Q: What does HSE06 on r2SCAN geometries give for an O atom (bonded to 2 Ga and 1 Zn at 1.82 to 1.98 Å) in amorphous InGaZnO4 with a low mass density of 5.24 g cm⁻³ (sample 3, generated by quenching, no defect introduced) (remark: such values missed their lab check; a learned potential made the glass)?
A: The quadrupole coupling C_Q of ¹⁷O is 4.90 MHz.

Q: What does ωB97M-V/C-PCM//B3LYP-D4 give for the H3PO4-promoted aqueous-phase hydrolysis of the Si-O linkage in the Si(OSiH3)F2-OSiH3 cluster representing SiO2 (microsolvated by 3 extra waters, 1 mol/L etchant, associative route) (remark: this method missed its lab check)?
A: The Gibbs energy barrier at 25 °C (largest rise from the reactants or any minimum reached first) is 64.2 kJ/mol and the log10 of the Eyring rate per bond in s⁻¹ (25 °C, 1 mol/L of etchant) is 1.5.

Task: estimate the r2SCAN+rVV10 result for the reaction Si-O + NH3 → Si-NH2 + H-O of one molecule with one Si-O bond in organosilicate glass (SiCOH) with CH3/Si = 2/3 (Si27C18O45H54 model) (one representative site, d(Si–O) = 1.63 Å, ∠Si–O–Si = 148°, attacked Si bound to 3 O + 1 C, leaving O to 2 Si) (remark: not checked against measurements; the glass is a bond-switching model).
Answer: energy of the molecule beside the bond before it reacts (relative to the free gas and the empty glass) -0.20 eV

Task: estimate the r2SCAN+rVV10 result for the band of the Si-H stretch of SiH bonded to three Si (2 modes per cell) at the reacting site after the step N-H* + MoO2Cl2 → N-MoO2Cl* + HCl on NH2/H-terminated Si(100)-(2×1) (one of each per dimer, all NH2 on the same side of the dimer row) (simulation cell of 1.2 nm²) (remark: the product may have lower forms).
Answer: mean length of the stretching bonds 1.492 Å and Cartesian force constant between the bond's two atoms (along the bond) 16.1 eV/Å²

Q: What does transition-state theory on rev-vdW-DF2//r2SCAN+rVV10 give for a full inhibitor layer of octylphosphonic acid (bound by OctPO3H2 → OctPO3H2*) on amorphous Al2O3 surface with an OH density of 7.2 nm⁻² (in-plane cell area 1.11 nm², areal density of 4.5 molecules/nm²) (remark: r2SCAN+rVV10 missed its lab check on layers' densities and losses; one patch of a glass that a learned potential made; some protons have moved; the slab has a lower form)?
A: The log10 of the rate constant of molecular desorption in s⁻¹ (150 °C) is 1.7, the log10 of the rate constant of molecular desorption in s⁻¹ (250 °C) is 5.7, the log10 of the rate constant of molecular desorption in s⁻¹ (350 °C) is 8.4 and the log10 of the rate constant of molecular desorption in s⁻¹ (450 °C) is 10.4.

Task: estimate the PBEsol result for tetragonal molybdenum disilicide [I4/mmm] (C11b-type, sheared along [100] on the (013) plane, remaining stresses relaxed to zero).
Answer: true shear stress (at 1.4% shear strain) 2.86 GPa, true shear stress (at 3.5% shear strain) 7.10 GPa, true shear stress (at 7% shear strain) 13.8 GPa, true shear stress (at 10.5% shear strain) 19.9 GPa, true shear stress (at 14% shear strain) 24.8 GPa and true shear stress (at 17.5% shear strain) 28.3 GPa

Task: estimate the scalar-relativistic ωB97M-V result for an isolated pair of neutral As and Hf atoms (lowest electronic state found, spin-unrestricted) (remark: unlike r2SCAN's).
Answer: net number of unpaired spins (0.9 Å apart) 1

Task: estimate the r2SCAN+rVV10 result for tetragonal (P42/nmc) Hf0.5Zr0.5O2 co-doped with 3.12 at.% Lu and 3.12 at.% Ta (cation basis) (σ = 0, single SQS configuration, Hf15Zr15LuTaO64) (remark: not checked against measurements).
Answer: Hill bulk modulus 197 GPa and Hill shear modulus 65 GPa